First-principles data

Ru(0001), with a quarter layer of O in hcp hollows (2×2), surface Ru atom (bonded to O and 9 Ru, and to N of the adsorbate; 0.9 Å below the adsorbate-free surface's top heavy atom; one of 2 alike) beside intact adsorbed Ti(NMe2)4, coverage 0.99 per nm² / r2SCAN+rVV10 / bond length d(Ru-O) 2.08 angstrom / min. Ru-Ru bond distance 2.51 angstrom / d_max(Ru–Ru) 3.02 angstrom / Ru–N bond length to the adsorbate 2.22 angstrom